When Zr2NiAl3 in R-3m is calculated with r2SCAN meta-GGA, the formation energy per atom is -0.63 eV per atom.
We ran r2SCAN meta-GGA on Ra8Sb4O17 in Cm and found that its average volume per atom is 18.3 Å³ per atom.
We ran r2SCAN meta-GGA on Hf2ZnAl3 in R-3m and found that its ρ is 8.33 g/cm^3, its energy relative to competing phases is -27 meV/atom, its atomization energy per atom is 4.69 eV per atom and its total DOS at the Fermi energy is 0.33 per eV per atom.
We ran r2SCAN meta-GGA on Ti2Pd2Au in Cmcm and found that its ρ is 10.56 g/cm^3, its energy relative to competing phases is 24 meV/atom, its atomization energy per atom is 4.78 eV per atom and its total DOS at the Fermi energy is 0.70 per eV per atom.
When Sr2Pd3 in Cmce is calculated with r2SCAN meta-GGA, the bulk modulus B0 is 66 GPa.
We ran r²SCAN+rVV10 on rock salt strontium monotelluride in Fm-3m and found that its formation energy per atom is -2.04 eV per atom.
When Li2MgH4 in Pbam is calculated with G₀W₀@r²SCAN, the minimum direct G0W0 band gap (r2SCAN starting point) is 6.65 eV and the r2SCAN-based G0W0 direct–fundamental gap difference is 0.58 eV.
We ran r²SCAN+rVV10 on the (101) surface of AcBi3S6 in P2_1/m and found that its γ_surf is 0.42 J/m^2.
When the (10-10) surface of Cd3Te2S in P3m1 is calculated with r²SCAN+rVV10, the γ_surf is 0.48 J/m^2.
We ran a photovoltaic cell's simulation (drift-diffusion, with G0W0's gap and AMSET on r²SCAN's bands) on Cd3BeTe4 in P-43m (light: 638, lifetime: 1, gap: G0W0, bands: semilocal) and found that its monochromatic cell efficiency η at 638 nm is 0.00 %.
We ran r²SCAN+U on strontium cobalt vanadate (SrCo2V2O8) in I4_1cd and found that its ρ is 4.55 g/cm^3 and its energy relative to competing phases is -11 meV/atom.
We ran diffusion Monte Carlo on cohesion (with LDA's fixed nodes) on Cs3AlTe3 in P2_1/c and found that its DMC atomization energy per atom is 3.11 eV per atom.
When Be3(PO4)2·2H2O in C2/c is calculated with r²SCAN+rVV10, the shear modulus G is 42 GPa and the elastic modulus (E) is 101 GPa.
When Cu2SiSeS2 in Imm2 is calculated with r2SCAN meta-GGA, the average volume per atom is 18.5 Å³ per atom.
We ran AFQMC on the volume (with the RPA's size correction) on Cu2AlBS4 in I-4 and found that its B_AFQMC is 96.4 GPa, its V_AFQMC is 16.19 Å³ per atom and its relative change in cell volume on going from DFT to auxiliary-field QMC is 0.2 %.
We ran r2SCAN meta-GGA on V2Si2O7 in P-1 and found that its maximum local magnetic moment is 1.53 μ_B, its volume magnetization μ0M is 0.00 T and its energy advantage of parallel spin alignment over the best alternative arrangement is -5 meV per magnetic atom.
We ran derived from r²SCAN and from the RPA on formation and cohesion (on r²SCAN's orbitals) on Hf4O in Cmce and found that its abs(ΔEf(RPA) − ΔEf(DFT)) is 0.037 eV per atom.
When the (110) surface of MgGa2SnN4 in I-4 is calculated with r2SCAN meta-GGA, the γ_surf is 2.15 J/m^2.
We ran r2SCAN meta-GGA on Y4ZnSe3 in I4/mmm and found that its shear modulus G is 44 GPa and its elastic modulus (E) is 111 GPa.
We ran r2SCAN meta-GGA on the (0001) surface of dinickel germanide (Ni2Ge) in P6_3/mmc (spin polarization neglected) and found that its γ_surf is 1.47 J/m^2.
We ran r²SCAN+rVV10 on KReO4 in P21/c and found that its shear modulus G is 8 GPa and its elastic modulus (E) is 21 GPa.
Experimentally, CuAlS2 (I-42d) has a density of 3.47 g/cm³ (chalcopyrite). When chalcopyrite copper aluminum sulfide is calculated with r2SCAN meta-GGA, the ρ is 3.50 g/cm^3, the energy relative to competing phases is -64 meV/atom and the atomization energy per atom is 4.32 eV per atom.
When 2H-copper(I) aluminate in P6_3/mmc is calculated with r²SCAN+U+rVV10, the total magnetic moment per atom is 0.00 μ_B/atom.
When the (10-1) surface of Sr2SiS4 in P2_1/m is calculated with DD-RSH-CAM, as a correction to r²SCAN (remark: about 0.7 eV more on a face of like energy), the E_vac − E_VBM (DD-RSH-CAM) is 5.52 eV and the electron affinity (EA) from the DD-RSH-CAM hybrid functional is 0.73 eV.